Relaxed structures from a DFT study of XeF2 adsorbed on bare wurtzite ZnO(10-10)

They can include metastable forms and reference structures, such as a clean host or a free molecule. Learned potentials proposed many of the starting structures, and made any amorphous part.

A slab (F2O64XeZn64), relaxed in r2SCAN+rVV10 with the first 64 atoms held:
131
Lattice="12.9027 0 0 0 10.3924 0 0 0 30" pbc="T T F"
O 1.611 1.972 5
O 4.837 1.972 5
O 8.062 1.972 5
O 11.288 1.972 5
O 1.611 7.168 5
O 4.837 7.168 5
O 8.062 7.168 5
O 11.288 7.168 5
Zn 1.607 0.163 5.344
Zn 4.833 0.163 5.344
Zn 8.059 0.163 5.344
Zn 11.284 0.163 5.344
Zn 1.607 5.359 5.344
Zn 4.833 5.359 5.344
Zn 8.059 5.359 5.344
Zn 11.284 5.359 5.344
Zn 3.224 2.578 5.815
Zn 6.45 2.578 5.815
Zn 9.675 2.578 5.815
Zn 12.901 2.578 5.815
Zn 3.224 7.774 5.815
Zn 6.45 7.774 5.815
Zn 9.675 7.774 5.815
Zn 12.901 7.774 5.815
O 3.22 4.541 5.964
O 6.446 4.541 5.964
O 9.671 4.541 5.964
O 12.897 4.541 5.964
O 3.22 9.737 5.964
O 6.446 9.737 5.964
O 9.671 9.737 5.964
O 12.897 9.737 5.964
O 0.003 1.941 7.765
O 3.228 1.941 7.765
O 6.454 1.941 7.765
O 9.68 1.941 7.765
O 0.003 7.137 7.765
O 3.228 7.137 7.765
O 6.454 7.137 7.765
O 9.68 7.137 7.765
Zn -0.001 5.179 7.878
Zn 3.225 5.179 7.878
Zn 6.45 5.179 7.878
Zn 9.676 5.179 7.878
Zn -0.001 10.376 7.878
Zn 3.225 10.376 7.878
Zn 6.45 10.376 7.878
Zn 9.676 10.376 7.878
Zn 1.616 2.556 8.675
Zn 4.841 2.556 8.675
Zn 8.067 2.556 8.675
Zn 11.293 2.556 8.675
Zn 1.616 7.752 8.675
Zn 4.841 7.752 8.675
Zn 8.067 7.752 8.675
Zn 11.293 7.752 8.675
O 1.612 4.53 8.758
O 4.838 4.53 8.758
O 8.064 4.53 8.758
O 11.289 4.53 8.758
O 1.612 9.726 8.758
O 4.838 9.726 8.758
O 8.064 9.726 8.758
O 11.289 9.726 8.758
O 1.615 1.931 10.557
O 4.827 1.936 10.565
O 8.063 1.932 10.56
O 11.302 1.942 10.566
Zn 1.617 5.151 10.641
Zn 4.841 5.151 10.641
Zn 8.064 5.155 10.641
Zn 11.286 5.151 10.639
O 1.617 7.128 10.558
O 4.844 7.128 10.557
O 8.067 7.131 10.561
O 11.283 7.126 10.556
Zn 8.065 10.35 10.645
Zn 1.624 10.355 10.633
Zn 4.836 10.356 10.644
Zn 11.284 10.363 10.631
Zn 6.444 2.579 11.44
Zn 9.679 2.582 11.435
Zn 3.232 7.777 11.435
Zn 6.453 7.78 11.439
Zn 9.678 7.781 11.442
Zn 12.9 7.762 11.428
Zn 0.022 2.59 11.463
Zn 3.21 2.579 11.474
O 3.23 4.539 11.544
O 12.901 4.547 11.544
O 0 9.724 11.522
O 6.454 4.537 11.552
O 9.675 4.54 11.555
O 3.225 9.734 11.561
O 6.451 9.738 11.556
O 9.683 9.74 11.561
O 3.234 7.13 13.344
O 12.893 7.14 13.345
O 0.012 1.947 13.361
O 3.207 1.95 13.372
O 6.448 1.946 13.356
O 9.677 1.945 13.352
O 6.455 7.142 13.353
O 9.681 7.152 13.36
Zn 0.006 10.377 13.416
Zn 0.009 5.165 13.491
Zn 3.221 5.155 13.492
Zn 6.45 5.175 13.499
Zn 9.678 5.185 13.501
Zn 3.22 10.386 13.509
Zn 6.449 10.375 13.506
Zn 9.688 10.376 13.509
Zn 11.297 2.774 13.938
Zn 1.618 7.936 13.944
Zn 4.826 2.757 13.975
Zn 8.062 2.768 13.963
Zn 4.839 7.958 13.964
Zn 8.062 7.964 13.973
Zn 11.293 7.967 13.978
Zn 1.612 2.717 14.192
O 1.612 4.577 14.306
O 4.841 4.569 14.315
O 8.067 4.576 14.317
O 11.291 4.576 14.315
O 1.594 9.749 14.307
O 4.833 9.765 14.323
O 8.07 9.774 14.32
O 11.32 9.782 14.331
F 1.504 1.884 16.078
Xe 0.146 0.496 16.849
F 11.764 9.626 17.644

A slab (F2O64XeZn64), relaxed in r2SCAN+rVV10 with the first 64 atoms held:
131
Lattice="12.9027 0 0 0 10.3924 0 0 0 30" pbc="T T F"
O 1.611 1.972 5
O 4.837 1.972 5
O 8.062 1.972 5
O 11.288 1.972 5
O 1.611 7.168 5
O 4.837 7.168 5
O 8.062 7.168 5
O 11.288 7.168 5
Zn 1.607 0.163 5.344
Zn 4.833 0.163 5.344
Zn 8.059 0.163 5.344
Zn 11.284 0.163 5.344
Zn 1.607 5.359 5.344
Zn 4.833 5.359 5.344
Zn 8.059 5.359 5.344
Zn 11.284 5.359 5.344
Zn 3.224 2.578 5.815
Zn 6.45 2.578 5.815
Zn 9.675 2.578 5.815
Zn 12.901 2.578 5.815
Zn 3.224 7.774 5.815
Zn 6.45 7.774 5.815
Zn 9.675 7.774 5.815
Zn 12.901 7.774 5.815
O 3.22 4.541 5.964
O 6.446 4.541 5.964
O 9.671 4.541 5.964
O 12.897 4.541 5.964
O 3.22 9.737 5.964
O 6.446 9.737 5.964
O 9.671 9.737 5.964
O 12.897 9.737 5.964
O 0.003 1.941 7.765
O 3.228 1.941 7.765
O 6.454 1.941 7.765
O 9.68 1.941 7.765
O 0.003 7.137 7.765
O 3.228 7.137 7.765
O 6.454 7.137 7.765
O 9.68 7.137 7.765
Zn -0.001 5.179 7.878
Zn 3.225 5.179 7.878
Zn 6.45 5.179 7.878
Zn 9.676 5.179 7.878
Zn -0.001 10.376 7.878
Zn 3.225 10.376 7.878
Zn 6.45 10.376 7.878
Zn 9.676 10.376 7.878
Zn 1.616 2.556 8.675
Zn 4.841 2.556 8.675
Zn 8.067 2.556 8.675
Zn 11.293 2.556 8.675
Zn 1.616 7.752 8.675
Zn 4.841 7.752 8.675
Zn 8.067 7.752 8.675
Zn 11.293 7.752 8.675
O 1.612 4.53 8.758
O 4.838 4.53 8.758
O 8.064 4.53 8.758
O 11.289 4.53 8.758
O 1.612 9.726 8.758
O 4.838 9.726 8.758
O 8.064 9.726 8.758
O 11.289 9.726 8.758
O 1.613 1.931 10.556
O 4.829 1.942 10.566
O 8.067 1.932 10.56
O 11.304 1.936 10.565
Zn 1.609 5.151 10.641
Zn 4.844 5.151 10.64
Zn 8.065 5.155 10.641
Zn 11.288 5.151 10.641
O 1.611 7.128 10.558
O 4.848 7.126 10.556
O 8.063 7.131 10.561
O 11.287 7.127 10.557
Zn 8.064 10.35 10.645
Zn 1.602 10.355 10.633
Zn 4.845 10.363 10.631
Zn 11.293 10.356 10.643
Zn 6.452 2.582 11.436
Zn 9.686 2.579 11.44
Zn 3.231 7.762 11.429
Zn 6.453 7.781 11.443
Zn 9.678 7.78 11.439
Zn 12.899 7.776 11.434
Zn 0.018 2.579 11.474
Zn 3.206 2.59 11.463
O 3.229 4.547 11.543
O 12.899 4.539 11.544
O 3.227 9.724 11.523
O 6.455 4.54 11.555
O 9.675 4.537 11.552
O 0.001 9.734 11.56
O 6.446 9.74 11.561
O 9.678 9.738 11.556
O 3.238 7.14 13.345
O 12.896 7.13 13.344
O 0.02 1.95 13.371
O 3.216 1.946 13.36
O 6.453 1.944 13.352
O 9.682 1.945 13.356
O 9.675 7.141 13.352
O 6.449 7.151 13.36
Zn 3.221 10.377 13.417
Zn 0.006 5.155 13.492
Zn 3.218 5.165 13.491
Zn 6.452 5.184 13.501
Zn 9.679 5.175 13.499
Zn 0.006 10.386 13.507
Zn 6.441 10.375 13.509
Zn 9.68 10.375 13.506
Zn 4.833 2.773 13.94
Zn 1.61 7.936 13.943
Zn 8.068 2.768 13.963
Zn 11.304 2.757 13.975
Zn 4.838 7.966 13.979
Zn 8.068 7.964 13.973
Zn 11.292 7.958 13.964
Zn 1.616 2.716 14.192
O 1.615 4.577 14.305
O 4.839 4.575 14.315
O 8.063 4.576 14.317
O 11.288 4.569 14.315
O 1.632 9.748 14.305
O 4.81 9.781 14.332
O 8.059 9.774 14.32
O 11.296 9.765 14.323
F 1.726 1.886 16.079
Xe 3.049 0.472 16.86
F 4.299 9.572 17.665

A slab (F2O64XeZn64), relaxed in r2SCAN+rVV10 with the first 64 atoms held:
131
Lattice="12.9027 0 0 0 10.3924 0 0 0 30" pbc="T T F"
O 1.611 1.972 5
O 4.837 1.972 5
O 8.062 1.972 5
O 11.288 1.972 5
O 1.611 7.168 5
O 4.837 7.168 5
O 8.062 7.168 5
O 11.288 7.168 5
Zn 1.607 0.163 5.344
Zn 4.833 0.163 5.344
Zn 8.059 0.163 5.344
Zn 11.284 0.163 5.344
Zn 1.607 5.359 5.344
Zn 4.833 5.359 5.344
Zn 8.059 5.359 5.344
Zn 11.284 5.359 5.344
Zn 3.224 2.578 5.815
Zn 6.45 2.578 5.815
Zn 9.675 2.578 5.815
Zn 12.901 2.578 5.815
Zn 3.224 7.774 5.815
Zn 6.45 7.774 5.815
Zn 9.675 7.774 5.815
Zn 12.901 7.774 5.815
O 3.22 4.541 5.964
O 6.446 4.541 5.964
O 9.671 4.541 5.964
O 12.897 4.541 5.964
O 3.22 9.737 5.964
O 6.446 9.737 5.964
O 9.671 9.737 5.964
O 12.897 9.737 5.964
O 0.003 1.941 7.765
O 3.228 1.941 7.765
O 6.454 1.941 7.765
O 9.68 1.941 7.765
O 0.003 7.137 7.765
O 3.228 7.137 7.765
O 6.454 7.137 7.765
O 9.68 7.137 7.765
Zn -0.001 5.179 7.878
Zn 3.225 5.179 7.878
Zn 6.45 5.179 7.878
Zn 9.676 5.179 7.878
Zn -0.001 10.376 7.878
Zn 3.225 10.376 7.878
Zn 6.45 10.376 7.878
Zn 9.676 10.376 7.878
Zn 1.616 2.556 8.675
Zn 4.841 2.556 8.675
Zn 8.067 2.556 8.675
Zn 11.293 2.556 8.675
Zn 1.616 7.752 8.675
Zn 4.841 7.752 8.675
Zn 8.067 7.752 8.675
Zn 11.293 7.752 8.675
O 1.612 4.53 8.758
O 4.838 4.53 8.758
O 8.064 4.53 8.758
O 11.289 4.53 8.758
O 1.612 9.726 8.758
O 4.838 9.726 8.758
O 8.064 9.726 8.758
O 11.289 9.726 8.758
O 4.84 1.921 10.546
O 4.84 7.109 10.507
O 1.598 1.925 10.553
O 8.082 1.925 10.553
O 11.291 1.927 10.56
Zn 1.625 5.167 10.646
Zn 8.053 5.167 10.646
Zn 11.29 5.188 10.646
O 1.609 7.134 10.556
O 8.071 7.134 10.556
O 11.291 7.162 10.622
Zn 1.601 10.34 10.638
Zn 4.839 10.343 10.629
Zn 8.078 10.34 10.638
Zn 11.291 10.333 10.645
Zn 4.839 5.152 10.653
Zn 3.224 2.554 11.43
Zn 6.456 2.554 11.43
Zn 9.682 2.588 11.443
Zn 12.9 2.588 11.443
O 3.223 4.5 11.53
O 6.455 4.5 11.53
Zn 0.046 7.753 11.549
Zn 3.258 7.757 11.464
Zn 6.422 7.757 11.464
Zn 9.634 7.754 11.549
O 3.223 9.726 11.492
O 6.456 9.726 11.493
O 9.682 9.721 11.542
O 12.899 9.721 11.542
O 0 4.55 11.555
O 9.678 4.55 11.555
O 3.223 1.83 13.317
O 6.456 1.83 13.317
O 3.318 7.098 13.25
O 6.362 7.098 13.251
O 9.684 1.898 13.351
O 12.898 1.897 13.351
Zn 3.255 10.232 13.442
Zn 6.424 10.233 13.442
Zn 0.038 5.202 13.504
Zn 3.254 5.211 13.483
Zn 6.425 5.21 13.484
Zn 9.641 5.202 13.505
O 0.099 7.162 13.489
O 9.582 7.162 13.489
Zn 0.026 10.303 13.481
Zn 9.653 10.304 13.481
Zn 4.84 2.627 13.939
Zn 1.642 2.681 13.94
Zn 8.038 2.681 13.941
Zn 11.291 2.744 13.941
Zn 11.291 7.872 14.009
O 4.839 4.438 14.202
O 1.647 4.494 14.242
O 8.032 4.494 14.243
O 11.291 4.564 14.244
O 4.84 9.642 14.241
O 1.627 9.691 14.239
O 8.052 9.692 14.239
O 11.291 9.713 14.256
Zn 1.844 7.808 14.364
Zn 7.837 7.809 14.362
Zn 4.84 7.745 14.633
F 3.179 7.469 15.754
F 6.503 7.474 15.754
Xe 4.912 4.815 17.636

A slab (F2O64XeZn64), relaxed in r2SCAN+rVV10 with the first 64 atoms held:
131
Lattice="12.9027 0 0 0 10.3924 0 0 0 30" pbc="T T F"
O 1.611 1.972 5
O 4.837 1.972 5
O 8.062 1.972 5
O 11.288 1.972 5
O 1.611 7.168 5
O 4.837 7.168 5
O 8.062 7.168 5
O 11.288 7.168 5
Zn 1.607 0.163 5.344
Zn 4.833 0.163 5.344
Zn 8.059 0.163 5.344
Zn 11.284 0.163 5.344
Zn 1.607 5.359 5.344
Zn 4.833 5.359 5.344
Zn 8.059 5.359 5.344
Zn 11.284 5.359 5.344
Zn 3.224 2.578 5.815
Zn 6.45 2.578 5.815
Zn 9.675 2.578 5.815
Zn 12.901 2.578 5.815
Zn 3.224 7.774 5.815
Zn 6.45 7.774 5.815
Zn 9.675 7.774 5.815
Zn 12.901 7.774 5.815
O 3.22 4.541 5.964
O 6.446 4.541 5.964
O 9.671 4.541 5.964
O 12.897 4.541 5.964
O 3.22 9.737 5.964
O 6.446 9.737 5.964
O 9.671 9.737 5.964
O 12.897 9.737 5.964
O 0.003 1.941 7.765
O 3.228 1.941 7.765
O 6.454 1.941 7.765
O 9.68 1.941 7.765
O 0.003 7.137 7.765
O 3.228 7.137 7.765
O 6.454 7.137 7.765
O 9.68 7.137 7.765
Zn -0.001 5.179 7.878
Zn 3.225 5.179 7.878
Zn 6.45 5.179 7.878
Zn 9.676 5.179 7.878
Zn -0.001 10.376 7.878
Zn 3.225 10.376 7.878
Zn 6.45 10.376 7.878
Zn 9.676 10.376 7.878
Zn 1.616 2.556 8.675
Zn 4.841 2.556 8.675
Zn 8.067 2.556 8.675
Zn 11.293 2.556 8.675
Zn 1.616 7.752 8.675
Zn 4.841 7.752 8.675
Zn 8.067 7.752 8.675
Zn 11.293 7.752 8.675
O 1.612 4.53 8.758
O 4.838 4.53 8.758
O 8.064 4.53 8.758
O 11.289 4.53 8.758
O 1.612 9.726 8.758
O 4.838 9.726 8.758
O 8.064 9.726 8.758
O 11.289 9.726 8.758
O 1.648 1.916 10.524
O 11.255 1.916 10.526
O 1.652 7.114 10.525
O 11.254 7.112 10.526
O 4.818 1.948 10.589
O 8.091 1.947 10.589
Zn 1.623 5.153 10.64
Zn 4.828 5.164 10.642
Zn 8.075 5.167 10.643
Zn 11.28 5.15 10.641
O 4.819 7.143 10.586
O 8.085 7.147 10.594
Zn 1.621 10.346 10.639
Zn 11.28 10.346 10.641
Zn 4.83 10.36 10.642
Zn 8.078 10.358 10.642
Zn 0.001 2.556 11.377
Zn 6.454 2.581 11.443
Zn 0.002 7.751 11.375
Zn 3.178 2.559 11.535
Zn 9.727 2.561 11.539
O 0.001 4.499 11.463
O 3.233 4.524 11.547
O 6.452 4.546 11.539
Zn 3.186 7.759 11.538
Zn 6.445 7.775 11.459
Zn 9.725 7.756 11.539
O 0 9.694 11.464
O 3.232 9.725 11.543
O 6.453 9.741 11.535
O 9.67 4.527 11.551
O 9.672 9.723 11.552
O 0.002 1.805 13.129
O -0.001 7.001 13.127
O 6.456 1.935 13.375
Zn 0.004 5.099 13.417
O 3.138 7.107 13.435
O 6.442 7.138 13.389
Zn 0.003 10.296 13.417
O 3.134 1.905 13.45
O 9.767 1.909 13.457
Zn 3.175 5.137 13.489
Zn 9.731 5.134 13.499
Zn 6.449 5.165 13.475
O 9.768 7.107 13.458
Zn 3.174 10.321 13.488
Zn 9.731 10.327 13.5
Zn 6.45 10.351 13.469
Zn 4.785 2.696 13.96
Zn 8.118 2.708 13.969
Zn 8.115 7.898 13.971
Zn 4.779 7.882 14.065
O 1.591 4.429 14.207
O 11.319 4.426 14.202
O 1.588 9.618 14.202
O 11.32 9.622 14.206
O 4.829 9.734 14.247
Zn 1.423 2.548 14.299
Zn 11.485 2.546 14.302
O 4.828 4.524 14.252
O 8.071 4.536 14.257
Zn 1.428 7.736 14.292
Zn 11.489 7.742 14.304
O 8.073 9.727 14.255
F 0.004 2.218 15.646
F 0.016 7.408 15.645
Xe 4.284 6.974 16.872
